Simulation summary

ZnCdHg2S4 [I-42m, no. 121], evaluated at temperature T = 300 K
functional: r²SCAN
lattice thermal conductivity within one 100 nm grain (a): 1.2 W/(m K)
lattice thermal conductivity within one 100 nm grain (b): 1.2 W/(m K)
lattice thermal conductivity within one 100 nm grain (c): 0.58 W/(m K)